Q: What does r2SCAN+SOC give for V2Rh3Cu [P2/m]?
A: The m_L(V) with the spin axis along [1 0 −0.11] is 0.006 Bohr magnetons and the V orbital magnetic moment (spin quantization axis along b) is -0.001 Bohr magnetons.

Q: What does r2SCAN+SOC give for Nb₄MnSi [P4/mcc]?
A: The orbital magnetic moment of manganese with spins along c is 0.003 Bohr magnetons and the manganese orbital moment m_orb for S ∥ a is -0.006 Bohr magnetons.

Q: What does r2SCAN+SOC give for GdBiO₃ [R-3]?
A: The orbital magnetic moment of gadolinium with spins along c is 0.016 Bohr magnetons and the gadolinium orbital moment m_orb for S ∥ a is 0.016 Bohr magnetons.

Task: estimate the r2SCAN+SOC result for Y₂Fe₃B₆ [Cmmm].
Answer: m_L(Y) with the spin axis along [1 −0.12 0] -0.004 Bohr magnetons

Task: estimate the r2SCAN+SOC result for Cu₂FeInTe₄ [I-4].
Answer: m_L(Fe) with the spin axis along [−0.40 1 0.35] 0.137 Bohr magnetons, m_L(Te) with the spin axis along [−0.40 1 0.35] 0.004 Bohr magnetons, m_L(Fe) with the spin axis along [1 0.10 0.21] 0.134 Bohr magnetons and m_L(Te) with the spin axis along [1 0.10 0.21] 0.005 Bohr magnetons

Q: What does r2SCAN+SOC give for HfFeCo [Imma]?
A: The orbital magnetic moment of hafnium with spins along c is -0.041 Bohr magnetons and the Hf orbital magnetic moment (spin quantization axis along b) is -0.032 Bohr magnetons.

Q: What does r2SCAN+SOC give for Mg₂Co₂Sn [P4/mbm]?
A: The m_orb(Co) for M ∥ [110] is 0.081 Bohr magnetons.

Task: estimate the r2SCAN+SOC result for CsMnMo2O8 [C2/m].
Answer: m_L(Mn) with the spin axis along [−0.21 1 0.67] -0.006 Bohr magnetons

Task: estimate the r2SCAN+SOC result for TlCrGeSe3 [P21/m].
Answer: Cr orbital magnetic moment (spin quantization axis along b) -0.002 Bohr magnetons and m_L(Cr) with the spin axis along [0.68 0 1] -0.003 Bohr magnetons

Task: estimate the r2SCAN+SOC result for Hf₃Co₂Ru [P4/mmm].
Answer: orbital magnetic moment of ruthenium with spins along c 0.006 Bohr magnetons

Task: estimate the r2SCAN+SOC result for FeB-type MnB [Pnma].
Answer: Mn orbital magnetic moment (spin quantization axis along b) 0.023 Bohr magnetons and manganese orbital moment m_orb for S ∥ a 0.021 Bohr magnetons

Task: estimate the r2SCAN+SOC result for VTe₂ [R3m].
Answer: vanadium orbital moment m_orb for S ∥ a 0.021 Bohr magnetons